Computed values

Q: What does r2SCAN+rVV10 give for orthorhombic ordered LaSe0.25S0.75 (Cmmm)?
A: The mean Bader basin volume V_Bader of La is 22.8 Å³, the mean Bader basin volume V_Bader of Se is 31.9 Å³ and the mean Bader basin volume V_Bader of S is 28.2 Å³.

Q: What does r2SCAN+rVV10 shifted to the HSE06 gap give for triclinic C15H15O2RuS (P-1)?
A: The long-wavelength refractive index is 1.90, the electronic contribution to the dielectric constant is 3.62, the real part of the complex refractive index at 589 nm is 1.97, the long-wavelength Δn is 0.211, the birefringence at 589 nm is 0.266 and the Abbe coefficient is 17.

Task: estimate the r2SCAN+rVV10 result for monoclinic BePH (C2/m).
Answer: average partial charge on beryllium by Bader partitioning 1.62 e, average partial charge on phosphorus by Bader partitioning -1.12 e and average partial charge on hydrogen by Bader partitioning -0.50 e

Task: estimate the r2SCAN result for rhombohedral intermetallic Ba2NiRhGa6 (R-3m).
Answer: absorption cross section per unit volume of a small sphere in water from 400 to 700 nm 14 μm²/μm³ and absorption cross section per unit volume of a small sphere in water from 700 to 1350 nm 4.3 μm²/μm³

Task: estimate the r2SCAN+rVV10 result for orthorhombic chromium ditelluride (CrTe2) (Cmce).
Answer: unscreened Drude plasma energy 3.86 eV, minimum unscreened ħω_p over polarizations 2.92 eV, position of the lowest plasmon resonance 17.70 eV, percentage of solar radiation absorbed by an opaque slab 56 %, luminous transmittance of a 10 nm thick film 40 % and hyperbolic window width 0.00 eV

Task: estimate the r2SCAN result for cubic intermetallic NiRuZnSn (F-43m).
Answer: spectral reflectance R(λ) at 450 nm 44 %, spectral reflectance R(λ) at 550 nm 43 %, spectral reflectance R(λ) at 633 nm 54 % and spectral reflectance R(λ) at 650 nm 56 %

Q: What does r2SCAN+U give for RbCoOs2O8 (C2/m)?
A: The computed E_gap with SO coupling is 0.00 eV.

Q: What does r2SCAN give for rhombohedral AgSc(SeO4)2 (R-3)?
A: The E_form is -1.29 eV atom⁻¹.

Q: What does r2SCAN give for triclinic intermetallic Au5Zn5Al (P-1)?
A: The orbital-resolved DOS at E_F for Au 5d (eV⁻¹ per Au atom) is 0.057, the orbital-resolved DOS at E_F for Zn 3d (eV⁻¹ per Zn atom) is 0.005 and the orbital-resolved DOS at E_F for Al 3p (eV⁻¹ per Al atom) is 0.34.

Task: estimate the r2SCAN result for tetragonal intermetallic TaPd4Pt4 (I4/mmm).
Answer: C11 349 GPa, C12 140 GPa, C13 200 GPa, C33 302 GPa, C44 104 GPa and C66 45.2 GPa

Task: estimate the r2SCAN result for monoclinic zirconium telluride Zr3Te (P21/m).
Answer: computed bandgap energy 0.00 eV

Task: estimate the r2SCAN result for orthorhombic ordered ZnIn0.5Ga0.5 (Cmcm).
Answer: Zn 3d orbital occupancy per atom 10, occupied Zn 3d band centre relative to E_F -7.69 eV, In 5s orbital occupancy per atom 1.4, occupied In 5s band centre relative to E_F -4.84 eV, In 5p orbital occupancy per atom 2.2 and occupied In 5p band centre relative to E_F -4.04 eV

Task: estimate the r2SCAN result for monoclinic scandium platinum silicide ScPt2Si3 (C2/m).
Answer: spectral position of the reflectivity minimum 720 nm and reflectance at the dip minimum 42 %

Q: What does r2SCAN give for monoclinic sodium indium sulfide Na2In2S3 (C2/m)?
A: The distance to the convex hull is 0.0 meV atom⁻¹, the cohesive energy E_c is 3.30 eV atom⁻¹ and the mass density is 3.57 g cm⁻³.

Task: estimate the r2SCAN+U+rVV10 result for monoclinic manganese chromium iodide MnCrI4 (C2/m).
Answer: Mn magnetic moment 4.58 Bohr magnetons and Cr magnetic moment -3.73 Bohr magnetons

Task: estimate the r2SCAN result for monoclinic intermetallic Ba3Ag2Ga2 (C2/m).
Answer: absorption cross section per unit volume of a small sphere in water from 400 to 700 nm 28 μm²/μm³ and absorption cross section per unit volume of a small sphere in water from 700 to 1350 nm 7.8 μm²/μm³

Task: estimate the HSE06 result for monoclinic promethium(III) oxide (Pm2O3) (C2/m) (remark: 4f levels left out).
Answer: computed bandgap energy 5.18 eV

Task: estimate the r2SCAN+rVV10 shifted to the HSE06 gap result for CsRbAg2HfSe4 (P2).
Answer: lowest photon energy with direct absorption coefficient α_dir ≥ 1 μm⁻¹ 3.17 eV, computed optical absorption onset relative to E_g 0.50 eV, lowest photon energy with direct absorption coefficient α_dir ≥ 10 μm⁻¹ 3.63 eV, coefficient of direct absorption for 589 nm light 0.00 per μm and ideal solar cell efficiency η (thickness L = 0.5 μm, direct absorption) 2.3 %

Q: What does r2SCAN give for orthorhombic magnesium rhodium boride MgRh3B (Imm2)?
A: The average partial charge on magnesium by Bader partitioning is 1.60 e, the average partial charge on rhodium by Bader partitioning is -0.58 e and the average partial charge on boron by Bader partitioning is 0.13 e.

Q: What does r2SCAN+rVV10 give for monoclinic C16H16Se2 (P21/c)?
A: The V_zz(Se) is -59.5 ×10²¹ V/m² and the quadrupole asymmetry parameter for selenium is 0.46.

Task: estimate the r2SCAN+rVV10 result for C12H13N2O8V (P-1).
Answer: V_zz(V) 6.10 ×10²¹ V/m², quadrupole asymmetry parameter for vanadium 0.18, V NQCC (absolute value) 7.67 MHz and highest V NQR frequency 1.64 MHz

Q: What does r2SCAN give for tetragonal intermetallic WMnIr6 (P4/mmm)?
A: The orbital-resolved DOS at E_F for W 5d (eV⁻¹ per W atom) is 0.28, the orbital-resolved DOS at E_F for Mn 3d (eV⁻¹ per Mn atom) is 0.41 and the orbital-resolved DOS at E_F for Ir 5d (eV⁻¹ per Ir atom) is 0.57.

Q: What does r2SCAN give for trigonal iron cobalt germanide Fe2Co3Ge (P-3m1)?
A: The orbital-resolved DOS at E_F for Fe 3d (eV⁻¹ per Fe atom) is 0.19, the orbital-resolved DOS at E_F for Co 3d (eV⁻¹ per Co atom) is 0.12, the orbital-resolved DOS at E_F for Ge 4s (eV⁻¹ per Ge atom) is 0.037 and the orbital-resolved DOS at E_F for Ge 4p (eV⁻¹ per Ge atom) is 0.21.

As measured, Si (Fd-3m) has a transverse speed of sound of 5.84 km/s (approximate, anisotropic). As measured, Si (cubic, Fd-3m) has a longitudinal speed of sound of 8.98 km/s (0 K). As measured, Si (phase not stated) has a Debye temperature of 645 K (low-temperature value).
Task: estimate the r2SCAN result for open-framework Si (Si24) (Cmcm).
Answer: bulk-to-shear modulus ratio 1.61, longitudinal acoustic velocity 8.47 km/s, speed of sound (transverse waves) 4.93 km/s, average sound velocity 5.47 km/s, Debye temperature θ_D 584 K and minimal lattice thermal conductivity (k_min) 1.3 W/(m K)

Q: What does r2SCAN give for orthorhombic intermetallic CaMg3Ga2 (Immm)?
A: The first-neighbor distance r(Ga–Ga) is 2.48 Å, the distance between the nearest magnesium and gallium atoms is 2.73 Å and the distance between the nearest calcium and gallium atoms is 3.16 Å.

Task: estimate the r2SCAN result for tetragonal tungsten iron aluminum boride W2Fe5AlB2 (P4/mbm).
Answer: V_zz(B) -0.25 ×10²¹ V/m², quadrupole asymmetry parameter for boron 0.30, B NQCC (absolute value) 0.242 MHz and highest B NQR frequency 0.123 MHz

Q: What does r2SCAN give for Cu2AgAl2 (P4/mbm)?
A: The V_zz(Cu) is -0.72 ×10²¹ V/m², the quadrupole asymmetry parameter for copper is 0.85, the Cu NQCC (absolute value) is 3.86 MHz, the highest Cu NQR frequency is 2.15 MHz, the V_zz(Ag) is 2.73 ×10²¹ V/m² and the quadrupole asymmetry parameter for silver is 0.00.

Task: estimate the r2SCAN result for PtGa3 (Cmcm).
Answer: mean Bader basin volume V_Bader of Pt 22.1 Å³ and mean Bader basin volume V_Bader of Ga 14.8 Å³

Task: estimate the HSE06 result for triclinic NaPuSiS4 (P-1).
Answer: computed smallest direct band-gap energy E_g,dir 2.87 eV

Q: What does r2SCAN+U give for monoclinic sodium iron palladium oxide Na2FePdO4 (P2/m)?
A: The V_zz(Fe) is -6.00 ×10²¹ V/m² and the quadrupole asymmetry parameter for iron is 0.54.

Q: What does r2SCAN+U give for Mn3Fe3Te2O16 (P1)?
A: The VB effective density of states at 300 K is 4.4e+20 per cm³, the splitting between the top valence band and the next same-spin band is 0.14 eV and the energy distance to the opposite-spin VBM is 0.50 eV.

Task: estimate the r2SCAN result for RhBiAs (P21/c).
Answer: modulus of rigidity (G) 64.4 GPa, elastic modulus 163 GPa, Poisson's ratio (μ) 0.26, mass density 10.2 g cm⁻³, bulk modulus B 114 GPa and elastic anisotropy (universal index) 0.61